First-principles data

PBE+D3(BJ) run on indium(II) sulfide [P-6m2], atomically thin sheet, 3 ML finished: mean distance to the nearest neighbour = 2.529 Å, height between the outermost atoms = 21.24 Å, mean spacing of the layers = 8.035 Å
DFT-PBEsol run on TiCrSb2 [P-3m1], (10-10) surface, 7.0 Å film finished: density of states within about 0.2 eV of the Fermi level = 0.676 states/eV per atom, spin polarisation near the Fermi level = 3.25 %, largest spin moment on one atom = 2.785 μB